We ran r2SCAN meta-GGA on an O atom (bonded to 1 In, 1 Ga and 2 Zn at 1.88 to 2.18 Å) in amorphous InGaZnO4 (cooled at 270 K/ps) (defect-free, quenched sample 3) (remark: such values missed their lab check; a learned potential made the glass) and found that its NQCC C_Q for ¹⁷O is 2.33 MHz and its quadrupolar asymmetry is 0.54.